Computed values

amorphous Ga-Zn oxide (Ga:Zn = 1:5), Zn atom (bonded to 3 O and 1 H; to 4 O without the defect; 1.76 Å from the defect) at an O vacancy holding one H (charge +1; as H on metal; the missing O was bonded to 1 Ga and 3 Zn; nearest metals Ga at 1.8 Å, Zn at 2.1 Å, Zn at 2.6 Å, Zn at 2.8 Å and Ga at 3.2 Å) by HSE06 on r²SCAN geometries (remark: such values missed their lab check; a learned potential made the glass) => zinc-67 quadrupolar coupling C_Q 24.5 MHz
non-crystalline In–Ga–Zn oxide with [In]:[Ga]:[Zn] = 5:1:6, Zn atom (bonded to 4 O; 2.41 Å from the defect) at interstitial H (charge -1; as a hydroxyl; nearest metals Zn at 2.4 Å, In at 2.4 Å, Zn at 2.4 Å, In at 2.5 Å and Zn at 2.9 Å) by LAK on r²SCAN geometries (remark: such values missed their lab check; a learned potential made the glass; the structure isn't a minimum in HSE06; it may ionize in a larger cell; metals trap two of the electrons, and in HSE06 such forms are almost never as stable as charge +1) => zinc-67 quadrupolar coupling C_Q -19.3 MHz
amorphous Ga-Zn oxide (Ga:Zn = 1:2), Zn atom (bonded to 4 O; 2.54 Å from the defect) at interstitial H (charge +1; as a hydroxyl; nearest metals Ga at 2.5 Å, Zn at 2.5 Å, Zn at 2.8 Å, Ga at 3.0 Å and Zn at 3.3 Å) by LAK on r²SCAN geometries (remark: such values missed their lab check; a learned potential made the glass; includes a lasting rearrangement of the glass) => zinc-67 quadrupolar coupling C_Q -16.6 MHz
non-crystalline In–Ga–Zn oxide with [In]:[Ga]:[Zn] = 1:2:1, Zn atom (neighbours O at 1.90, 2.00, 2.01 and 2.08 Å; nearest metal Ga at 2.79 Å; 2.09 Å from the defect) at an O vacancy (charge +2; the missing O was bonded to 1 In and 2 Zn; nearest metals Zn at 2.0 Å, In at 2.0 Å, Zn at 2.1 Å, Ga at 3.5 Å and In at 3.7 Å) by LAK on r²SCAN geometries (remark: such values missed their lab check; a learned potential made the glass; includes a lasting rearrangement of the glass) => zinc-67 quadrupolar coupling C_Q 22.5 MHz, electric field gradient asymmetry parameter 0.76
amorphous In-Zn oxide (In:Zn = 1:2), Zn atom (bonded to 4 O at 1.91 to 2.22 Å), defect-free, quenched sample 7 by HSE06 on r²SCAN geometries (remark: such values missed their lab check; a learned potential made the glass) => zinc-67 quadrupolar coupling C_Q 24.4 MHz
amorphous In-Zn-O with In:Zn = 1:1, Zn atom (bonded to 4 O; 2.53 Å from the defect) at an O vacancy holding two H (charge 0; as two H on metals; the missing O was bonded to 3 In; nearest metals In at 1.9 Å, In at 2.3 Å, In at 2.4 Å, Zn at 3.2 Å and Zn at 3.3 Å) by HSE06 on r²SCAN geometries (remark: such values missed their lab check; a learned potential made the glass; includes a lasting rearrangement of the glass) => zinc-67 quadrupolar coupling C_Q 21.2 MHz
non-crystalline In–Ga–Zn oxide with [In]:[Ga]:[Zn] = 5:1:3, Zn atom (bonded to 5 O at 2.01 to 2.23 Å), quenched sample no. 5, free of defects by r²SCAN (remark: such values missed their lab check; a learned potential made the glass) => zinc-67 quadrupolar coupling C_Q 8.9 MHz, electric field gradient asymmetry parameter 0.71
amorphous In-Zn-O with In:Zn = 1:3, Zn atom (bonded to 4 O; 3.82 Å from the defect) at an O vacancy (charge +2; the missing O was bonded to 1 In and 2 Zn; nearest metals Zn at 2.2 Å, In at 2.2 Å, Zn at 2.2 Å, Zn at 2.5 Å and Zn at 2.8 Å) by LAK on r²SCAN geometries (remark: such values missed their lab check; a learned potential made the glass) => zinc-67 quadrupolar coupling C_Q 15.7 MHz
amorphous In-Ga-Zn oxide (In:Ga:Zn = 2:1:3), Zn atom (bonded to 4 O and 1 H; to 4 O without the defect; 2.09 Å from the defect) at an O vacancy holding one H (charge -1; as H on metal; the missing O was bonded to 1 In and 2 Zn; nearest metals Zn at 1.2 Å, In at 1.8 Å, Zn at 2.0 Å, Zn at 3.2 Å and Zn at 3.3 Å) by HSE06 on r²SCAN geometries (remark: such values missed their lab check; a learned potential made the glass; it may ionize in a larger cell; metals trap two of the electrons, and in HSE06 such forms are almost never as stable as charge +1) => zinc-67 quadrupolar coupling C_Q -20.7 MHz
amorphous Ga-Zn-O with Ga:Zn = 2:1, Zn atom (bonded to 4 O; 2.05 Å from the defect) at an O vacancy (charge +2; the missing O was bonded to 2 Ga and 1 Zn; nearest metals Ga at 1.9 Å, Ga at 2.0 Å, Zn at 2.0 Å, Zn at 3.2 Å and Ga at 3.3 Å) by LAK on r²SCAN geometries (remark: such values missed their lab check; a learned potential made the glass; includes a lasting rearrangement of the glass) => zinc-67 quadrupolar coupling C_Q 22.2 MHz
non-crystalline In–Ga–Zn oxide with [In]:[Ga]:[Zn] = 1:1:4, Zn atom (bonded to 4 O; 3.86 Å from the defect) at an O vacancy with one H 4.2 Å away (charge -1; as H on metal; the missing O was bonded to 1 In and 3 Zn; the metals nearest to the vacant site are Ga at 1.5 Å, In at 1.8 Å, Zn at 2.5 Å, Zn at 2.6 Å and Zn at 3.3 Å) by r²SCAN (remark: such values missed their lab check; a learned potential made the glass; metals trap two of the electrons, and in HSE06 such forms are almost never as stable as charge +1; the sign means little, as η is near 1) => zinc-67 quadrupolar coupling C_Q 21.5 MHz, electric field gradient asymmetry parameter 0.93
non-crystalline In–Ga–Zn oxide with [In]:[Ga]:[Zn] = 1:3:2, Zn atom (bonded to 3 O; to 4 O without the defect; 1.55 Å from the defect) at an O vacancy (charge 0; the missing O was bonded to 2 Ga and 2 Zn; nearest metals Zn at 1.5 Å, Ga at 1.5 Å, Zn at 2.3 Å, Ga at 2.3 Å and Ga at 3.5 Å) by LAK on r²SCAN geometries (remark: such values missed their lab check; a learned potential made the glass; the sign means little, as η is near 1) => zinc-67 quadrupolar coupling C_Q 19.9 MHz
non-crystalline In–Ga–Zn oxide with [In]:[Ga]:[Zn] = 3:1:1, Zn atom (bonded to 4 O at 1.95 to 2.00 Å), quenched sample no. 6, free of defects by HSE06 on r²SCAN geometries (remark: such values missed their lab check; a learned potential made the glass) => zinc-67 quadrupolar coupling C_Q -16.1 MHz
non-crystalline In–Ga–Zn oxide with [In]:[Ga]:[Zn] = 4:1:1, Zn atom (bonded to 5 O at 1.97 to 2.27 Å), quenched sample no. 7, free of defects by HSE06 on r²SCAN geometries (remark: such values missed their lab check; a learned potential made the glass) => zinc-67 quadrupolar coupling C_Q -16.9 MHz
amorphous In-Ga-Zn oxide (In:Ga:Zn = 1:1:2), Zn atom (bonded to 3 O; to 4 O without the defect; 2.51 Å from the defect) at an O vacancy holding one H (charge -1; as H on metal; the missing O was bonded to 1 In and 3 Zn; nearest metals Zn at 1.7 Å, In at 1.8 Å, Zn at 2.2 Å, Zn at 2.5 Å and Zn at 3.5 Å) by HSE06 on r²SCAN geometries (remark: such values missed their lab check; a learned potential made the glass; it may ionize in a larger cell; metals trap two of the electrons, and in HSE06 such forms are almost never as stable as charge +1) => zinc-67 quadrupolar coupling C_Q 47.9 MHz
non-crystalline In–Ga–Zn oxide with [In]:[Ga]:[Zn] = 2:1:2, Zn atom (bonded to 4 O; 2.62 Å from the defect) at an O vacancy with one H 2.3 Å away (charge -1; as H on metal; the missing O was bonded to 2 In and 1 Zn; the metals nearest to the vacant site are In at 1.6 Å, In at 1.8 Å, Zn at 2.3 Å, Zn at 2.8 Å and Zn at 3.3 Å) by r²SCAN (remark: such values missed their lab check; a learned potential made the glass; metals trap two of the electrons, and in HSE06 such forms are almost never as stable as charge +1) => zinc-67 quadrupolar coupling C_Q -14.0 MHz, electric field gradient asymmetry parameter 0.58
amorphous In-Zn oxide (In:Zn = 2:1), Zn atom (bonded to 4 O at 1.98 to 2.14 Å), defect-free, quenched sample 4 by HSE06 on r²SCAN geometries (remark: such values missed their lab check; a learned potential made the glass; the sign means little, as η is near 1) => zinc-67 quadrupolar coupling C_Q -18.6 MHz
amorphous In-Zn oxide (In:Zn = 1:5), Zn atom (bonded to 4 O; 2.79 Å from the defect) at an O vacancy holding two H (charge +2; as one H on metal and a hydroxyl; the missing O was bonded to 4 Zn; nearest metals Zn at 1.7 Å, Zn at 2.0 Å, Zn at 2.2 Å, Zn at 2.6 Å and In at 3.1 Å) by r²SCAN (remark: such values missed their lab check; a learned potential made the glass; includes a lasting rearrangement of the glass) => zinc-67 quadrupolar coupling C_Q 18.1 MHz, electric field gradient asymmetry parameter 0.28
non-crystalline In–Ga–Zn oxide with [In]:[Ga]:[Zn] = 3:2:1, Zn atom (bonded to 4 O at 1.93 to 2.20 Å), quenched sample no. 5, free of defects by HSE06 on r²SCAN geometries (remark: such values missed their lab check; a learned potential made the glass) => zinc-67 quadrupolar coupling C_Q -27.3 MHz
amorphous In-Ga-Zn oxide (In:Ga:Zn = 1:3:6), Zn atom (bonded to 4 O; 2.05 Å from the defect) at an O vacancy with one H 4.0 Å away (charge -1; as H on metal; the missing O was bonded to 2 Ga and 2 Zn; the metals nearest to the vacant site are Ga at 1.3 Å, Zn at 1.8 Å, Zn at 2.0 Å, Zn at 3.1 Å and Ga at 3.6 Å) by HSE06 on r²SCAN geometries (remark: such values missed their lab check; a learned potential made the glass; metals trap two of the electrons, and in HSE06 such forms are almost never as stable as charge +1; includes a lasting rearrangement of the glass; the sign means little, as η is near 1) => zinc-67 quadrupolar coupling C_Q 19.8 MHz
amorphous InGaZnO4 (cooled at 3 K/ps), Zn atom (neighbours O at 1.91, 1.96 and 2.11 Å; H at 1.56 Å; nearest metal Ga at 2.88 Å; 1.56 Å from the defect) at an O vacancy holding one H (charge -1; as H on metal; the missing O was bonded to 1 In, 1 Ga and 1 Zn; nearest metals Ga at 1.6 Å, In at 1.9 Å, Zn at 1.9 Å, Ga at 3.2 Å and In at 3.5 Å) by HSE06 on r²SCAN geometries (remark: such values missed their lab check; a learned potential made the glass; metals trap two of the electrons, and in HSE06 such forms are almost never as stable as charge +1; includes a lasting rearrangement of the glass; the sign means little, as η is near 1) => zinc-67 quadrupolar coupling C_Q -31.8 MHz, electric field gradient asymmetry parameter 0.94